{"formula": "GaAuTe", "sg": "P2_1/c, #14", "xc": "r2SCAN+rVV10", "electron effective mass for density of states calculations [m_0]": 0.47, "300 K effective density of conduction-band states N_C [cm⁻³]": 8.2e+18, "energy difference between the first and second conduction bands [eV]": 0.24, "m_h* [m_0]": 0.25, "m*_DOS,h [m_0]": 0.64, "effective density of states for holes at T = 300 K [cm⁻³]": 1.3e+19}
{"formula": "TlSb(AsO4)2", "sg": "P-3", "xc": "DFT-r2SCAN", "electron effective mass for density of states calculations [m_0]": 0.90, "300 K effective density of conduction-band states N_C [cm⁻³]": 2.2e+19, "energy difference between the first and second conduction bands [eV]": 1.88, "m_h* [m_0]": 4.1, "m*_DOS,h [m_0]": 7.7, "effective density of states for holes at T = 300 K [cm⁻³]": 5.4e+20}